Simulation summary

Compound & Case & Theory & Remark & Leaving-group distance d(Nb–O_lg) at the attacked Nb [Å] & Distance between the attacked Nb and the O of the molecule [Å] & Interatomic distance between the reacting molecule's O and the migrating H [Å] & Leaving O–transferred H separation [Å] \\
\hline
vitreous Nb2O5 & reaction Nb-O + CH3OH → Nb-OCH3 + H-O of one molecule with one Nb-O bond, initial state with the molecule next to one representative site: d(Nb–O) = 2.05 Å, ∠Nb–O–Nb = 110°, attacked Nb neighbors 7 O, leaving O neighbors 2 Nb & r2SCAN+rVV10 & a learned potential made the glass; other bonds change too & 2.05 & 4.86 & 0.98 & 4.87 \\